Computed values

NH4CdPO4·H2O [Pnma] / r2SCAN+rVV10 / crystallographic density Dx: 3.19 g cm⁻³ [measured: NH4CdPO4(H2O) (orthorhombic): density 3.11 g/cm³]
C15H15CuNO5 [P21] / r2SCAN+rVV10 shifted to the HSE06 gap / RI at 589 nm (32° from the c axis): 1.67 / index of refraction along b at a wavelength of 589 nm: 1.87 / refractive index for 589 nm light polarised at an angle of 34° to the a-axis: 1.88
Mg5Cu6Zn [Immm] / r²SCAN / interband ε2 at 0.5 eV: 108 / interband ε2 at 0.75 eV: 34 / interband ε2 at 1 eV: 17 / interband ε2 at 1.25 eV: 11 / interband ε2 at 1.5 eV: 11 / interband ε2 at 2 eV: 21
Sn2OClF [Cmme] / r²SCAN / electric field gradient (EFG) Vzz at tin nuclei: -19.8 ×10²¹ V/m² / ηQ(Sn): 0.56 / electric field gradient (EFG) Vzz at oxygen nuclei: -0.77 ×10²¹ V/m² / ηQ(O): 0.30 / modulus of the oxygen nuclear quadrupole coupling e²Qq/h: 0.476 MHz / highest O NQR frequency: 0.140 MHz
Mn2Co2Ir2AlSi [P-4m2] / r²SCAN / compression modulus: 223 GPa
Y4Ni3Ge [Pmm2] / r²SCAN / electric field gradient (EFG) Vzz at germanium nuclei: -3.58 ×10²¹ V/m² / ηQ(Ge): 0.07 / modulus of the germanium nuclear quadrupole coupling e²Qq/h: 17.0 MHz / highest Ge NQR frequency: 2.82 MHz
Nd6N3S4Cl [Pnma] / r²SCAN / conduction-band effective mass along b: 0.90 m₀ / me* along a: 2.1 m₀ / electron effective mass along [001]: 3.0 m₀
Sc5MgGa4 [P4/mmm] / r²SCAN / ε′(633 nm): -3.0 / imaginary permittivity ε″ at 633 nm: 25